Simulation summary

Within EAM (force field), MgPt8 [I4/mmm] is found to have a lowest q = 0 optical phonon frequency ν_opt (minus sign if imaginary) of 71.33 cm⁻¹. The (100) surface of La3Cu2Sn2 [Immm] (8.8 Å film) was studied in PBEsol, where its vacuum work function equals 2.89 eV. NiAg2Cu5 [R3m] was studied in SevenNet-l3i5 (machine-learned potential), where its single-crystal elastic constant C44 equals 31.30 GPa and its polycrystalline Poisson's ratio ν (Hill average) equals 0.372. BaZnSe2(101) [P42/m] (4.3-Å-thick slab) was studied in LDA (remark: doubtful: it includes the strain energy of another functional's geometry), where its surface formation energy equals 0.51 J/m2. A neutral P vacancy in Cs2MgCdP2 [P-4m2] (24-atom cell) was studied in PBEsol, where its calculated energy gap between occupied and unoccupied states equals 0.000 eV. Hf3TiSe8 [R-3m] was studied in HSE06+D3, where its V/N equals 25.5 Å^3/atom. An Au substitutional on Pt in PtAg3 [Pm-3m] (on 1 of 8 sublattice sites) was studied in PBEsol, where its substitutional energy equals -0.40 eV. Within r²SCAN+D3(BJ)-ATM, OsOF3 [Cmcm] is found to have a V/N of 11.7 Å^3/atom. Within PBEsol, K3F2Br(100) [Immm] (12.8-Å-thick slab) is found to have an ionization potential of 5.06 eV. Ti6Sn2O(0001) [P-3m1] (14.2-Å-thick slab) was studied in r2SCAN, where its surface formation energy equals 1.95 J/m2. Within r2SCAN, Zr2Ti2VN5 [I4mm] is found to have a V/N of 10.5 Å^3/atom. Within HSE06, Sc2Co3Al [P63/mmc] (remark: doubtful: it includes the strain energy of another functional's geometry) is found to have a formation energy per atom of -0.08 eV atom⁻¹.